DFT results

[LAK ΔSCF on r2SCAN geometries] amorphous InGaZnO4 (a-InGaZnO4), Ga atom (neighbours O at 1.86, 1.89, 1.94, 2.07 and 2.08 Å; nearest metal Ga at 3.05 Å; 2.65 Å from the defect) at interstitial H (charge +1; as a hydroxyl; nearest metals Ga at 2.4 Å, Ga at 2.7 Å, Zn at 2.7 Å, Ga at 2.8 Å and Ga at 3.2 Å) (remark: not checked against measurements; a learned potential made the glass; includes a lasting rearrangement of the glass; without the cell's charged background, about 0.2 eV higher per unit of positive charge): gallium 2p core-level binding energy minus its mean value in the film without defects = 0.51 eV